Calculated properties

BaPdHgGa in R3m, No. 160 / HSE06 / lowest optical phonon at the zone centre (negative if imaginary): 62.27 cm⁻¹
Mg2AsN3 in Cmc21 / r2SCAN / density: 3.827 g/cm³ / mean distance to the nearest neighbour: 1.875 Å / lattice constant a: 9.929 Å / lattice constant b: 5.746 Å / lattice constant c: 5.036 Å / mean distance from As to its 4 nearest neighbours: 1.804 Å
RbK2Cu3Cl6 in C2/m, No. 12 / optB88-vdW / energy of formation: -1.4 eV/atom
KCuCl2 in I-42d, -1.5% biaxial strain in the (001) plane / HSE06 / theoretical smallest direct gap: 3.113 eV